Within HSE06 on r²SCAN geometries, a Zn atom (bonded to 3 O at 1.88 to 1.96 Å) in non-crystalline In–Ga–Zn oxide with [In]:[Ga]:[Zn] = 1:2:1 (defect-free, quenched sample 3) (remark: such values missed their lab check; a learned potential made the glass) is found to have a ⁶⁷Zn NQCC (C_Q) of 50.4 MHz.